Simulation summary

formula  space group  method  reflectance (450 nm) [%]  reflectance (550 nm) [%]  reflectance (633 nm) [%]  reflectance (650 nm) [%]
Ag<sub>2</sub>In<sub>5</sub>  I4/mmm, No. 139  DFT (r2SCAN)  89  89  89  89